BaSnBi2 (space group Cmcm) / DFT-r2SCAN / V/N 35.3 Å3/atom